DFT results

compound & space group & case & functional & remark & isotropic hyperfine parameter A_iso of ¹⁴N [MHz] & nitrogen-14 anisotropic hyperfine parameter (A∥ − a)/2 [MHz] \\
\hline
wurtzite AlN & #186 & Os_Al defect, charge +2, spin 1/2, about Cs symmetry, nucleus: N with 3 Al at 1.95 to 1.96 Å and 1 Os at 2.01 Å, 2.01 Å from the atom with the most spin & r2SCAN on HSE06 geometries & in a test radical the isotropic part was over 25% off the all-electron value & 2.48 & 3.65 \\